{"compound": "Si_C near the interface of SiO2 on polar 4H-SiC faces, structure model 3", "system": "C-terminated (000-1) 4H-SiC/SiO2 interface 2, site 3.0 Å from it on the 4H-SiC side, bonded to 4 Si", "method": "TASK", "remark": "one site in one model; the same calculation in HSE06 missed its lab check", "ε(+1/0) − E_VBM, 4H-SiC [eV]": 0.18}